An O atom (bonded to 2 In and 1 Ga; 2.62 Å from the defect) at an O vacancy holding two H (charge +2; as one H on metal and a hydroxyl; the missing O was bonded to 1 In, 1 Ga and 2 Zn; nearest metals Ga at 1.8 Å, Zn at 2.1 Å, In at 2.5 Å, Zn at 2.9 Å and Zn at 3.5 Å) in a-InGaZnO (In:Ga:Zn = 4:2:3) was studied in r2SCAN (remark: such values missed their lab check; a learned potential made the glass), where its nuclear quadrupole coupling constant C_Q of ¹⁷O equals -4.22 MHz and its EFG asymmetry parameter η equals 0.84. Within optB88-vdW//rev-vdW-DF2, the surface reaction CHCHCHCCHCHO_ads → CHCHCHCCHCO_ads + H_ads on single-crystal Ir(111) (remark: not checked against measurements) is found to have a reaction energy for separately adsorbed reactants and products of -0.41 eV. the gas-phase dissociative ionization e⁻ + Ru(CO)(CNMe) → Ru(CNMe)⁺ + CO + 2 e⁻ (CNMe: methyl isocyanide) was studied in B2GP-PLYP-D3(BJ)//ωB97X-D3(BJ) (remark: not checked against measurements; a ground state's spin is unsure), where its thermodynamic energy threshold E_thr at 0 K equals 8.71 eV. Within r²SCAN+rVV10//PBE0-D3(BJ), the gas-phase reaction Al(CH3CH(CH3)O)I2 → AlHI2 + CH3C(CH3)O (remark: not checked against measurements) is found to have a heat of reaction, ΔH, at 298 K of 184.1 kJ mol⁻¹. Cu2As (space group P4/nmm, no. 129) was studied in PBEsol (remark: not checked against measurements), where its (ρ₀λ)_a, constant mean free path equals 9.33 ×10⁻¹⁶ Ω m², its ρλ along the c axis at constant λ equals 12.0 ×10⁻¹⁶ Ω m² and its product of bulk resistivity and electron mean free path, averaged over current directions, with constant mean free path equals 10.1 ×10⁻¹⁶ Ω m². Within ωB97M-V//ωB97X-D3(BJ), the gas-phase dissociative ionization e⁻ + MoMeCl4 → MoMeCl3 + Cl⁺ + 2 e⁻ (remark: not checked against measurements) is found to have a thermodynamic energy threshold E_thr at 0 K of 14.98 eV. Within LAK + Landauer transport, the (021) twin boundary in TiSi2 with the C54 structure (with a the shortest axis and c the longest) (remark: the same calculation in r2SCAN missed its lab check on pure metals' clean boundaries) is found to have a RA product of 2.27 fΩ m², an average probability of electron reflection of 58.3 % and a Landauer conductance per unit area of 0.2570 ×10¹⁵ S/m². Within r²SCAN+rVV10//rev-vdW-DF2, the surface reaction CH2CHCH2O_ads → CH2CHCH2_ads + O_ads on single-crystal Cu(111) (remark: the same calculation in rev-vdW-DF2 missed its lab check) is found to have a forward activation barrier from the adsorbed reactant of 0.86 eV.